Within HSE06, ScSeS (P-1) is found to have a theoretical minimum direct energy gap of 1.86 eV and a theoretical energy gap including spin-orbit interaction of 1.79 eV.